Computed values

Formula  System  Functional  Remark  Quadrupole coupling C_Q of ¹⁷O [MHz]  Field-gradient asymmetry η
a-InGaZnO4 (cooling rate 270 K/ps)  O atom (bonded to 2 Ga and 1 Zn; 2.67 Å from the defect) at an O vacancy holding one H (charge -1; as H on metal; the missing O was bonded to 1 In, 1 Ga and 2 Zn; nearest metals Ga at 1.9 Å, In at 2.2 Å, Zn at 2.2 Å, Zn at 2.7 Å and Zn at 3.6 Å)  r2SCAN  such values missed their lab check; a learned potential made the glass; it may ionize in a larger cell; metals trap two of the electrons, and in HSE06 such forms are almost never as stable as charge +1  4.78  0.16